First-principles data

ClMgSbSr in R-3m; HSE06 with spin-orbit coupling where it matters, at 300 K; density of states effective mass of holes calculated with the HSE06 hybrid functional: 0.95 m₀
Cu2GeHgS3Te in Cm; HSE06 with spin-orbit coupling where it matters, at 300 K; density of states effective mass of holes calculated with the HSE06 hybrid functional: 0.77 m₀
Al3SbTe3 in C2221, carriers: holes; HSE06 with spin-orbit coupling where it matters, at 300 K; density of states effective mass of holes calculated with the HSE06 hybrid functional: 0.44 m₀
Ag2HgSe2SiTe2 in C2; HSE06 with spin-orbit coupling where it matters, at 300 K; density of states effective mass of holes calculated with the HSE06 hybrid functional: 0.49 m₀
Be4S5SeZn2 in P1; HSE06 with spin-orbit coupling where it matters, at 300 K; density of states effective mass of holes calculated with the HSE06 hybrid functional: 0.77 m₀
BeHPSr in P3m1; HSE06 with spin-orbit coupling where it matters, at 300 K; density of states effective mass of holes calculated with the HSE06 hybrid functional: 0.73 m₀
AgBeAlTe3 in P21, carriers: holes; HSE06 with spin-orbit coupling where it matters, at 300 K; density of states effective mass of holes calculated with the HSE06 hybrid functional: 0.53 m₀